Simulation summary

1. clean Si(001)-2×1 with rebonded SB steps, reaction SiH2Cl2(g) → SiHCl2* + H* (dissociative adsorption) at two neighbouring rebonded atoms at a step's foot (bare Si and bare Si), 4.73 nm² cell: transition-state theory on rev-vdW-DF2//r²SCAN+rVV10 (remark: r2SCAN+rVV10 missed its lab check on barriers; the steps were kept buckled, though a level form with spins is lower in some methods) log10 of the rate constant of crossing the barrier in s⁻¹ (from the adsorbed state, 800 °C) 11.1, log10 of the rate constant of crossing the barrier in s⁻¹ (from the adsorbed state, 1000 °C) 11.2
2. a-SiO₂ (4.1 Si-CH₃/nm²), etch step (*O)3Si(CH3) + HF(g) + H2O(g) → (*O)2SiF(CH3) + *OH + H2O(g) (HF breaking the Si-O back bond, with H2O as the proton's relay), scission of the 1.62 Å bond at the Si with starting bonds Si-O 1.62, 1.64, 1.67 Å and Si-C 1.85 Å, in-plane cell area 1.45 nm²: transition-state theory on HSE06-D3(BJ)//r²SCAN+rVV10 with a CCSD(T) cluster correction (remark: r2SCAN+rVV10 missed its lab check on barriers; may include the release of crowding strain; one patch of a glass that a learned potential made; one site of one small amorphous model) log10 of the rate constant of crossing the barrier in s⁻¹ (from the adsorbed state, 25 °C) -7.1, log10 of the rate constant of crossing the barrier in s⁻¹ (from the adsorbed state, 250 °C) 0.5, log10 of the rate constant of crossing the barrier in s⁻¹ (from the adsorbed state, 600 °C) 4.5
3. Rh(111) bearing 1.0 terrace F per nm², etch step *RhF2 + *F → RhF3(g) (the Rh is an adatom, and takes F from the terrace), 0.99 nm² supercell: transition-state theory on rev-vdW-DF2//r²SCAN+rVV10 (remark: not checked against measurements; a higher saddle may lie on the way; its electronic state is in doubt; r2SCAN+rVV10's magnetism here may be an artefact; the products lie above the transition state) log10 of the rate constant of crossing the barrier in s⁻¹ (25 °C) 5.8, log10 of the rate constant of crossing the barrier in s⁻¹ (250 °C) 8.9, log10 of the rate constant of crossing the barrier in s⁻¹ (600 °C) 10.6
4. H-covered silicon (001) surface with 2×1 periodicity, apart from the reaction site, containing one subsurface Ge atom just under the reaction site, reaction SiHCl3(g) → SiHCl2* + Cl* (dissociative adsorption) at the two atoms of one dimer (bare Si and bare Si), 2.36 nm² supercell: transition-state theory on ωB97M-V//r²SCAN+rVV10 (remark: r2SCAN+rVV10 missed its lab check on barriers) log10 of the rate constant of crossing the barrier in s⁻¹ (from the adsorbed state, 800 °C) 10.9, log10 of the rate constant of crossing the barrier in s⁻¹ (from the adsorbed state, 1000 °C) 11.1
5. Mo(110) bearing 0.9 terrace F per nm², etch step *MoF4 + *F → MoF5(g) (the Mo is an adatom, and takes F from the terrace), 1.12 nm² supercell: transition-state theory on rev-vdW-DF2//r²SCAN+rVV10 (remark: not checked against measurements; the products lie above the transition state) log10 of the rate constant of crossing the barrier in s⁻¹ (25 °C) -4.2, log10 of the rate constant of crossing the barrier in s⁻¹ (250 °C) 2.9, log10 of the rate constant of crossing the barrier in s⁻¹ (600 °C) 6.6
6. H-covered silicon (001) surface with 2×1 periodicity, apart from the reaction site, containing one subsurface Sn atom just under the reaction site, reaction SiHCl3(g) → SiHCl2* + Cl* (dissociative adsorption) at the two atoms of one dimer (bare Si and bare Si), 2.36 nm² supercell: transition-state theory on HSE06-D3(BJ)//r²SCAN+rVV10 (remark: r2SCAN+rVV10 missed its lab check on barriers) log10 of the rate constant of crossing the barrier in s⁻¹ (from the adsorbed state, 800 °C) 11.1, log10 of the rate constant of crossing the barrier in s⁻¹ (from the adsorbed state, 1000 °C) 11.2
7. otherwise clean GaN(10-10), with one Al atom in the nearest like top site that isn't bonded to the site, reaction CH3* + H* → CH4(g) (recombinative desorption) at two bonded surface atoms (Ga-CH3 and N-H), 1.32 nm² supercell: transition-state theory on RPBE//r²SCAN+rVV10 (remark: r2SCAN+rVV10 missed its lab check on barriers) log10 of the rate constant of crossing the barrier in s⁻¹ (700 °C) 1.6, log10 of the rate constant of crossing the barrier in s⁻¹ (900 °C) 3.6, log10 of the rate constant of crossing the barrier in s⁻¹ (1100 °C) 5.0
8. otherwise clean Ge(001)-2×1, strained by +1.5% in its plane, reaction SiH2* → SiH* + H* (decomposition of an adsorbed fragment; the group's H moves to a surface Ge atom that is two bonds from its site) bridging the two atoms of one dimer (Ge and Ge), 2.64 nm² cell: transition-state theory on HSE06-D3(BJ)//r²SCAN+rVV10 (remark: r2SCAN+rVV10 missed its lab check on barriers) log10 of the rate constant of crossing the barrier in s⁻¹ (300 °C) 0.4, log10 of the rate constant of crossing the barrier in s⁻¹ (400 °C) 2.3, log10 of the rate constant of crossing the barrier in s⁻¹ (500 °C) 3.7
9. clean Si(001)-2×1 with −1.5% in-plane biaxial strain, reaction Pb (adatom) + Si (top layer) → Pb (top layer) + Si (adatom) (an adatom's exchange into the top layer), 2.29 nm² supercell: transition-state theory on RPBE//r²SCAN+rVV10 (remark: not checked against measurements; a higher saddle may lie on the way; a structure isn't fully relaxed) log10 of the rate constant of crossing the barrier in s⁻¹ (400 °C) 3.0, log10 of the rate constant of crossing the barrier in s⁻¹ (600 °C) 5.3, log10 of the rate constant of crossing the barrier in s⁻¹ (800 °C) 6.7, log10 of the rate constant of crossing the barrier in s⁻¹ (1000 °C) 7.7
10. clean Si(001)-2×1, with one P atom in the nearest like top site that isn't bonded to the site, reaction Si2H6(g) → Si2H5* + H* (dissociative adsorption) at the two atoms of one dimer (bare Si and bare Si), 2.36 nm² cell: transition-state theory on rev-vdW-DF2//r²SCAN+rVV10 (remark: r2SCAN+rVV10 missed its lab check on barriers) log10 of the rate constant of crossing the barrier in s⁻¹ (from the adsorbed state, 800 °C) 10.2, log10 of the rate constant of crossing the barrier in s⁻¹ (from the adsorbed state, 1000 °C) 10.4
11. hydroxylated monoclinic ZrO2(-111), with 4.5 bridging OH per nm², reaction O-H* + O-Zr(NMe2)3* → (O)2Zr(NMe2)2* + HNMe2 (later ligand exchange; following O-H* + Zr(NMe2)4 → O-Zr(NMe2)3* + HNMe2; the grafted Zr is bonded to two O of the surface), 1.33 nm² cell: transition-state theory on HSE06-D3(BJ)//r²SCAN+rVV10 (remark: r2SCAN+rVV10 missed its lab check on barriers; the products lie above the transition state) log10 of the rate constant of crossing the barrier in s⁻¹ (100 °C) -2.2, log10 of the rate constant of crossing the barrier in s⁻¹ (200 °C) 1.1, log10 of the rate constant of crossing the barrier in s⁻¹ (300 °C) 3.2, log10 of the rate constant of crossing the barrier in s⁻¹ (400 °C) 4.7
12. adsorbate-free Ru(0001), reaction MoO2Cl* → MoO2* + Cl* (further dissociation; following MoO2Cl2 → MoO2Cl* + Cl*; the grafted Mo is bonded to three Ru of the surface), 1.01 nm² supercell: transition-state theory on rev-vdW-DF2//r²SCAN+rVV10 (remark: not checked against measurements; a higher saddle may lie on the way) log10 of the rate constant of crossing the barrier in s⁻¹ (100 °C) 4.9, log10 of the rate constant of crossing the barrier in s⁻¹ (200 °C) 6.4, log10 of the rate constant of crossing the barrier in s⁻¹ (300 °C) 7.3, log10 of the rate constant of crossing the barrier in s⁻¹ (400 °C) 8.0